r2SCAN+rVV10 gives NbOF3 (niobium oxide trifluoride) (space group P42/mnm) an energy spacing of the two uppermost valence bands of 0.00 eV.
r2SCAN+rVV10 predicts that CdSeCl (space group P2/m) has a b-axis hole effective mass of 0.30 m_e, a hole effective mass at 2 degrees from the direction perpendicular to the bc plane of 1.3 m_e and a hole effective mass m_h* at 2° from [001] of 5.8 m_e.
r²SCAN predicts that Pd5La3Ge (space group Imma) has a reflectivity at 450 nm of 45 %, a reflectivity at 550 nm of 48 %, a reflectivity at 633 nm of 50 % and a reflectivity at 650 nm of 50 %.
r2SCAN + spin-orbit coupling gives NaTlCa2F8 (space group Pmmm) an energy separation of the spin-split valence bands of 0.00 meV, a coefficient α of the SOC-induced valence-band spin splitting of 0.00 eV Å, a conduction-electron spin splitting of 0.00 meV and a conduction-band spin-splitting coefficient α of 0.00 eV Å.
r²SCAN predicts that BaCeCrN4 (space group P21/m) has an E above hull of 8 meV per atom, a cohesive energy of the solid of 5.22 eV per atom and a ρ_calc of 5.54 g/cm³.
r²SCAN predicts that InNi5Se (space group P4/mmm) has a CIELAB lightness L* of 82, a CIE a* of -1, a b* value of 13 and a CIE 1976 a,b chroma of 14.
r²SCAN gives Pb2LaF11 (space group Ibam) a first-neighbor distance r(Pb–F) of 2.09 Å and a first-neighbor distance r(La–F) of 2.42 Å.
r2SCAN+rVV10 gives SnCs2As2Te6 (space group P-3) a formation enthalpy of -0.5 eV per atom.
HSE predicts that V6O5F19 (space group P1) has a calculated VBM–CBM gap of 3.6 eV.
r²SCAN gives Hf4Ni3Ir (space group Pm) a 5d orbital population per Hf atom (occupied states) of 3.1, an occupied Hf 5d band center relative to the Fermi level of -2.64 eV, a 3d orbital population per Ni atom (occupied states) of 8.8, an occupied Ni 3d band center relative to the Fermi level of -2.32 eV, a 5d orbital population per Ir atom (occupied states) of 8.0 and an occupied Ir 5d band center relative to the Fermi level of -3.54 eV.
r²SCAN predicts that La3Sc2S7 (space group Cm) has an elastic stiffness C44 of 28.0 GPa, an elastic stiffness C55 of 40.1 GPa, an elastic stiffness C66 of 53.5 GPa, an elastic stiffness C15 of -7.1 GPa, an elastic stiffness C25 of -2.9 GPa and an elastic stiffness C35 of -0.8 GPa.
r2SCAN+rVV10 shifted to the HSE06 gap predicts that AuKI3 (space group P21/c) has a calculated optical absorption onset relative to E_g of 0.02 eV, a lowest photon energy with direct absorption coefficient α_dir ≥ 10 μm⁻¹ of 0.96 eV and a η_max of an ideal 0.5 μm thick solar cell (direct transitions only) of 27.2 %.